Computed values

compound  space group  functional  N(E) within ~0.2 eV of EF [states/eV per atom]
Al3N2Sb  P3m1  vdW-DF-cx  0.203